LaCrTeO6 in P-31c, (0001) surface, ending in half a plane of La over 3 O, from the bulk band edges by r²SCAN+U => CBM depth below vacuum 0.6 eV
rhombohedral NaMnC3N3(01-12) slab in R-3, N-terminated, with NaC beneath, from the bulk band edges by hybrid DFT (HSE06) => CBM depth below vacuum 4.5 eV